Crystal & Space group & Functional & Result \\
\hline
Hf3 N6 Na2 Zr1 & Cm & r2SCAN meta-GGA & theoretical density 8.263 g/cm^3; mean nearest-neighbour (NN) spacing 2.225 Å; lattice parameter a 17.57 Å; b 3.248 Å; c-axis lattice parameter 5.626 Å; cell angle beta (conventional cell) 108.7 deg \\
Cs1 Sc1 Se2 & R-3m & DFT (PBEsol) & lowest zone-centre optic mode frequency (negative when imaginary) 62.19 cm^-1; ⟨ε∞⟩ 6.963; lattice thermal conductivity (κxx + κyy + κzz)/3 at 300 K 2.603 W m⁻¹ K⁻¹; κL (⊥ c, 300 K) 2.874 W m⁻¹ K⁻¹; lattice thermal conductivity κL along c at 300 K 2.062 W m⁻¹ K⁻¹; average lattice thermal conductivity of the isotopically pure crystal at 300 K 2.621 W m⁻¹ K⁻¹ \\